W (space group Im3̄m, cubic), (833)-oriented surface, non-reconstructed, misoriented from the (211) plane by LDA on rescaled PBEsol geometries (remark: not checked against measurements) → work function 4.45 eV; vs experiment: W (Im-3m): work function 4.52 eV (thermionic emitter)
TiN (space group Fm-3m), (332) surface, unreconstructed, vicinal to Ti-ended (111), second lowest-energy edge termination in PBEsol at midway chemical potentials, whose least coordinated atom is Ti with 2 neighbours, with 0.33 fewer N atoms per period than the crystal and its terraces would have by r2SCAN+rVV10 on rescaled PBEsol geometries (remark: not checked against measurements; run without spin, though a magnetic state lies lower) → work function 4.37 eV; vs experiment: TiN (Fm-3m): work function 3.74 eV
Ni (space group Fm3̄m, cubic), (112)-oriented surface, non-reconstructed, misoriented from the (111) plane by RPBE on rescaled PBEsol geometries (remark: not checked against measurements) → work function 4.55 eV; vs experiment: Ni (fcc, Fm-3m): work function 5.15 eV
TaN (space group P-6m2), cleavage through a sheet of Ru on Ta sites in the (10-10) plane, WC-type structure, 2.95 Ru per nm² or 1 per 4 primitive cells of the plane, neutral cell, cut between atomic planes 1.70 Å apart, with N outermost on one side and Ta on the other, with Ru on the relaxed surface after cleaving by r2SCAN (remark: r2SCAN probably overstates the clean faces' magnetism; the clean faces are a reconstruction, which may need heat to form) → work function (of the face with Ru, on the side cut with Ta outermost) 4.27 eV
Ru-substituted Al(111) with 25% Ru in the first atomic layer by RPBE (remark: the added element's arrangement is assumed) → work function 4.08 eV